Calculated properties

tetragonal Ni₂TmSi₂ (#139)
functional: r2SCAN meta-GGA
ρ_calc: 7.89 g/cm^3
energy relative to competing phases: -58 meV per atom
density of states at the Fermi energy: 0.60 per eV per atom

monoclinic Fe₃Te₄O₁₂ (#14)
functional: r2SCAN+U
ρ_calc: 5.63 g/cm^3
energy relative to competing phases: 9 meV per atom

orthorhombic Bi₂InAu₃ (#63)
functional: r2SCAN+rVV10
ρ_calc: 12.85 g/cm^3
energy relative to competing phases: 3 meV per atom
cohesive energy: 3.29 eV/atom
density of states at the Fermi energy: 0.33 per eV per atom

HgZn3Se4 (Pmn21)
functional: r2SCAN+rVV10
ρ_calc: 6.19 g/cm^3
energy relative to competing phases: 15 meV per atom
cohesive energy: 2.74 eV/atom